{"formula": "Mn12O7F17", "sg": "P1", "xc": "r2SCAN+U", "atomic volume [Å³ per atom]": 12}
{"formula": "Zr2TeSe2", "sg": "Immm", "xc": "r2SCAN+rVV10", "atomic volume [Å³ per atom]": 25}